Computed values

[RPBE on r²SCAN geometries] Cu (No. 225), Ir_Cu at the (111) extrinsic stacking fault (remark: not checked against measurements): segregation energy (on the site nearest the fault plane, negative if bound) = 0.025 eV, segregation energy (on the lowest site near the fault, negative if bound) = 0.012 eV
[RPBE on r²SCAN geometries] Rh (No. 225), Rh-site Y at the (111) ISF (remark: not checked against measurements): segregation energy (on the site nearest the fault plane, negative if bound) = -0.207 eV
[HSE06 on r²SCAN geometries (VASP)] GaP (No. 216), Ca substituting for Ga at the (110) antiphase boundary, after in-plane rigid-body translation from the ideal configuration, in the -1 charge state (remark: not checked against measurements; the reference site may not be converged): segregation energy (on the site nearest the fault plane, negative if bound) = 0.464 eV, segregation energy (on the lowest site near the fault, negative if bound) = -0.340 eV
[PBEsol on r²SCAN geometries] AlN (No. 186), Ge substituting for N at an IDB*-type inversion domain boundary on (10-10), q = -1 (remark: not checked against measurements): segregation energy (on the site nearest the fault plane, negative if bound) = 0.012 eV, segregation energy (on the lowest site near the fault, negative if bound) = -0.012 eV
[RPBE on rescaled rev-vdW-DF2 geometries] Al substituting for one Ni atom at a depth of 1.4 Å in Al-terminated NiAl(100) (remark: the same calculation in rev-vdW-DF2 missed its lab check on pure metals): segregation energy (from the like site 4.3 Å deep, negative if this site is favored) = -0.11 eV
[r²SCAN (VASP)] GaAs (No. 216), interstitial helium atom at an extrinsic-type stacking fault lying in the (111) plane, q = 0 (remark: not checked against measurements): segregation energy (on the lowest site in or beside the fault, negative if bound) = -0.190 eV
[RPBE on r²SCAN geometries] Ir (No. 225), Ta_Ir at the (111) CTB (remark: not checked against measurements; the reference site may not be converged): segregation energy (on the site nearest the fault plane, negative if bound) = -0.095 eV, segregation energy (on the lowest site near the fault, negative if bound) = -0.146 eV
[r2SCAN] WSi2 (No. 139), substitutional Al on the Si site at a stacking fault on the (110) plane, rigid-body shift (1/4)[1-11] (remark: not checked against measurements): segregation energy (on the site nearest the fault plane, negative if bound) = -0.183 eV
[r2SCAN] Ru (No. 194), Sc substituting for Ru at the I2 intrinsic stacking fault on (0001) (remark: not checked against measurements): segregation energy (on the site nearest the fault plane, negative if bound) = -0.600 eV
[r2SCAN] GaN (P63mc), interstitial Li at the I2 stacking fault on (0001), charge +1 (remark: not checked against measurements): segregation energy (on the lowest site in the fault, negative if bound, from the side of the polar fault on which the guest's energy is lower) = -0.251 eV
[r²SCAN (VASP)] Au (No. 225), C interstitial at the (111) intrinsic stacking fault (remark: not checked against measurements): segregation energy (on the lowest site in the fault, negative if bound) = -0.250 eV
[r²SCAN (VASP)] SiC (No. 216), C-site Ge at the (111) ISF, q = 0 (remark: not checked against measurements): segregation energy (on the site nearest the fault plane, negative if bound) = -0.035 eV, change in the fault energy per 1% of sites (of the C sites, estimated for a dilute random solution) = 1.7 mJ/m²
[HSE06 on r²SCAN geometries] InN (No. 186), Ga substituting for In at an IDB*-type inversion domain boundary on (10-10), q = 0 (remark: not checked against measurements): segregation energy (on the site nearest the fault plane, negative if bound) = -0.044 eV, segregation energy (on the lowest site near the fault, negative if bound) = -0.075 eV
[PBEsol on r²SCAN geometries] RuAl (No. 221), Ge_Al at the unstable stacking fault (USF) of the [001](110) slip system (remark: not checked against measurements; the straight path's top, though a path that relaxes sideways is lower): segregation energy (on the site nearest the fault plane, negative if bound) = -0.191 eV
[r²SCAN+rVV10 on rescaled rev-vdW-DF2 geometries] Co/Si-terminated CoSi(100) with one Si atom 3.0 Å below the surface replaced by Cu (remark: the same calculation in rev-vdW-DF2 missed its lab check on pure metals; the slab may have a lower magnetic state): segregation energy (from the like site 4.4 Å deep, negative if this site is favored) = 0.03 eV
[HSE06 on r²SCAN geometries] CdS (P63mc), Se on S's site at the I2 stacking fault on (0001), charge 0 (remark: not checked against measurements): segregation energy (on the site nearest the fault plane, negative if bound) = -0.010 eV